At the r2SCAN+rVV10 level, a free-standing (111) film of 6 cation layers cut from monoclinic (P21/c) HfO2 (bare, doped with 2 Al for Hf and 1 O vacancy per 49 Å² cell, dopants in the outermost cation layer) (remark: this method missed its lab check) shows an E_seg (referenced to the film center, negative if favorable) of -1.002 eV per Al.